{"compound": "chalcopyrite CuAlSe2", "method": "HSE06 hybrid DFT", "enthalpy of formation [eV atom⁻¹]": -0.82}